| Formula | Method | Remark | Reaction threshold energy from thermochemistry at 0 K [eV] |
|---|---|---|---|
| dissociative (e,2e) ionization of gas-phase Mo(CO)₅(PH₃) to CO⁺ and neutral Mo(CO)₄(PH₃) | r2SCAN-D4//ωB97X-D3(BJ) | not checked against measurements | 15.61 |
| the gas-phase dissociative electron attachment e⁻ + GeMe3(NCO) → GeMe3 + NCO⁻ | PBE0-D3(BJ)//ωB97X-D3(BJ) | not checked against measurements | 1.07 |
| the gas-phase ion-pair formation e⁻ + GaClBr2 → GaBr2⁺ + Cl⁻ + e⁻ | B2GP-PLYP-D3(BJ)//ωB97X-D3(BJ) | not checked against measurements | 8.29 |
| the gas-phase ion-pair formation e⁻ + ZrF2(OH)2 → ZrF(OH)2⁺ + F⁻ + e⁻ | ωB97M-V//ωB97X-D3(BJ) | not checked against measurements | 10.16 |
| gas-phase dissociative electron attachment e⁻ + SiF2(OiPr) → SiF2⁻ + OiPr | ωB97M-V//ωB97X-D3(BJ) | not checked against measurements | 2.50 |
| gas-phase electron-impact dissociative ionization CHFCl₂ + e⁻ → H⁺ + CFCl₂ + 2e⁻ | ωB97M-V//ωB97X-D3(BJ) | - | 17.58 |
| F-atom loss on electron ionization of gaseous GeFI₂ (products: GeI₂⁺ + F + 2 e⁻) | CCSD(T)//ωB97X-D3(BJ) | not checked against measurements | 12.38 |
| gas-phase electron-impact dissociative ionization SiF₂ClI + e⁻ → I⁺ + SiF₂Cl + 2e⁻ | PBE0-D3(BJ)//ωB97X-D3(BJ) | not checked against measurements | 13.61 |
| non-resonant production of the Al⁺/S⁻ ion pair by electron impact on gaseous AlS | CCSD(T)//ωB97X-D3(BJ) | not checked against measurements | 8.05 |
| gas-phase dissociative ionization e⁻ + GeMe(vinyl) → Ge(vinyl)⁺ + CH3 + 2 e⁻ | B2GP-PLYP-D3(BJ)//ωB97X-D3(BJ) | not checked against measurements | 9.53 |
| gas-phase dissociative electron attachment e⁻ + Ta(SiMe3)Cl4 → Ta(SiMe3)Cl3 + Cl⁻ | PBE0-D3(BJ)//ωB97X-D3(BJ) | not checked against measurements | 0.40 |
| gas-phase DEA channel Nb(OH) + e⁻ → Nb⁻ + OH | ωB97M-V//ωB97X-D3(BJ) | not checked against measurements; an atom's spin-orbit lowering may be too small | 4.00 |